## Hf$_{3}$Ta$_{3}$V$_{2}$Zr (R3, No. 146)
DFT (LDA) results
remark: doubtful: it includes the strain energy of another functional's geometry
HfTaZr–HfTaV mixing energy (P3m1 endmembers as reference): -14.23 meV/atom